We ran DFT (r2SCAN) on a (111)-oriented Ti6Ga2O surface (space group Fm-3m, No. 225) (9.3 Å film) and found that its E_surf is 2.4 J/m2.

When a (10-10)-oriented MnHfF6 surface (space group R-3, No. 148) (6.7 Å film) is calculated with hybrid DFT (HSE06) (remark: doubtful), the E_surf is 0.4 J/m2.

When a (110)-oriented VPdAu surface (space group I4mm, No. 107) (7.8 Å film) is calculated with MACE-MPA-0 (machine-learned potential), the E_surf is 1.5 J/m2.

When a (11-20)-oriented SrPt2Si surface (space group P6_222, No. 180) (10.3 Å film) is calculated with HSE12s (remark: doubtful: it includes the strain energy of another functional's geometry), the E_surf is 1.3 J/m2.

When the (100) surface of Mn2Pd6Ag (space group C2/m) (4.1 Å film) is calculated with DFT (PBEsol) (remark: not the ground state), the E_surf is 1.9 J/m2.

We ran PET-OMat-S (machine-learned potential) on the (0001) surface of Pt2Au (space group P-3m1) (7.0 Å film) and found that its E_surf is 1.4 J/m2.

When a (100)-oriented Rb2MgClBr3 surface (space group Immm, No. 71) (10.0 Å film) is calculated with PET-OMAD-S (machine-learned potential), the E_surf is 0.2 J/m2.

When a (0001)-oriented Rh2In3 surface (space group P-3m1, No. 164) (21.9 Å film) is calculated with DFT-LDA (remark: doubtful: it includes the strain energy of another functional's geometry), the E_surf is 1.1 J/m2.

We ran DFT (r2SCAN) on a (100)-oriented NpAsS surface (space group P4/nmm, No. 129) (7.6 Å film) and found that its E_surf is 1.1 J/m2.

When a (110)-oriented Au surface (space group C2/m, No. 12) (9.9 Å film) is calculated with vdW-DF-cx (remark: doubtful: it includes the strain energy of another functional's geometry), the E_surf is 1.1 J/m2. When Au (Fm-3m) is measured, the mean surface energy is 1.4 J/m² (solid-vapor).

When the (100) surface of MgPd8 (space group I4/mmm) (4.1 Å film) is calculated with PET-OMAD-S (machine-learned potential), the E_surf is 1.9 J/m2.

We ran hybrid DFT (HSE06) on a (11-20)-oriented CoCu surface (space group R-3m, No. 166) (5.0 Å film) (remark: doubtful: it includes the strain energy of another functional's geometry) and found that its E_surf is 1.6 J/m2.

We ran PET-OMAD-S (machine-learned potential) on a (100)-oriented MgCu5 surface (space group C2/m, No. 12) (11.6 Å film) and found that its E_surf is 1.9 J/m2.

When a (10-11)-oriented Hf2CN4 surface (space group P-3m1, No. 164) (5.7 Å film) is calculated with rMS-RPBEl (remark: doubtful: it includes the strain energy of another functional's geometry), the E_surf is 0.7 J/m2.

We ran rev-vdW-DF2 on a (001)-oriented SrZnGa2 surface (space group Cmcm, No. 63) (10.1 Å film) (remark: doubtful: it includes the strain energy of another functional's geometry) and found that its E_surf is 1.0 J/m2.

When the (001) surface of CaMgGe (space group Pnma) (16.6 Å film) is calculated with MS-B86bl (remark: doubtful: it includes the strain energy of another functional's geometry), the E_surf is 0.8 J/m2.

We ran EAM (force field) on a (110)-oriented TiTaFeCo surface (space group F-43m, No. 216) (8.4 Å film) and found that its E_surf is 2.0 J/m2.

We ran r2SCAN+rVV10 on a (100)-oriented LaNi9In2 surface (space group P4/mbm, No. 127) (12.3 Å film) and found that its E_surf is 2.1 J/m2.

We ran PET-MAD-S 1.6+D3(BJ) (machine-learned potential) on a (110)-oriented CsClF surface (space group I4/mmm, No. 139) (12.0 Å film) and found that its E_surf is 0.2 J/m2.

When a (010)-oriented La5FeAg2 surface (space group Pbam, No. 55) (18.3 Å film) is calculated with HISS+SOC (remark: doubtful: it includes the strain energy of another functional's geometry), the E_surf is 0.6 J/m2.

We ran SG4 on the (10-10) surface of PtCu4Ga (space group P-3m1) (10.8 Å film) (remark: doubtful: it includes the strain energy of another functional's geometry) and found that its E_surf is 1.5 J/m2.

We ran hybrid DFT (HSE06) on a (100)-oriented W5Mo4 surface (space group I4/mmm, No. 139) (14.1 Å film) (remark: doubtful: it includes the strain energy of another functional's geometry) and found that its E_surf is 4.4 J/m2.

We ran EAM (force field) on a (110)-oriented Fe5Pt4Pd surface (space group P4/mmm, No. 123) (3.8 Å film) and found that its E_surf is 2.5 J/m2.

We ran DFT (PBEsol) on a (010)-oriented Al2NP surface (space group Cm, No. 8) (8.7 Å film) and found that its E_surf is 1.0 J/m2.

We ran CHGNet 0.3.0 (machine-learned potential) on a (110)-oriented RuCo4Ni surface (space group Amm2, No. 38) (5.3 Å film) and found that its E_surf is 1.9 J/m2.

We ran hybrid DFT (HSE06) on the (11-20) surface of ZnWN2 (space group P63/mmc) (5.8 Å film) and found that its E_surf is 2.8 J/m2.

We ran rVV10 on the (11-20) surface of Al2C (space group P63/mmc) (9.3 Å film) (remark: doubtful: it includes the strain energy of another functional's geometry) and found that its E_surf is 1.7 J/m2.

We ran DFT (r2SCAN) on the (010) surface of HfTi4N5 (space group Immm) (8.6 Å film) and found that its E_surf is 1.6 J/m2.

When the (110) surface of Ca2Zn3Ge (space group Pmc21) (3.8 Å film) is calculated with DFT (PBEsol), the E_surf is 1.2 J/m2.

When a (010)-oriented Li2UBr6 surface (space group C2/m, No. 12) (11.7 Å film) is calculated with PET-OMat-S+D3(BJ) (machine-learned potential), the E_surf is 0.2 J/m2.

We ran DFT (r2SCAN) on a (10-11)-oriented Nb2Co3Zn2 surface (space group R-3m, No. 166) (10.7 Å film) and found that its E_surf is 2.3 J/m2.

We ran DFT-LDA on a (110)-oriented Ag2Cu7 surface (space group I4/mmm, No. 139) (7.7 Å film) (remark: doubtful: it includes the strain energy of another functional's geometry) and found that its E_surf is 1.7 J/m2.